First-principles data

C3Ge2Sn5 (P3m1, #156) / PBEsol / cell volume per atom: 20 Å3/atom